Compound, Space group, System, Theory, Remark, Substitution energy E_sub [eV]
ScBiRu2O6, R3, "Hf substituting for Sc, 1 in 4", DFT (r2SCAN), doubtful, 0.10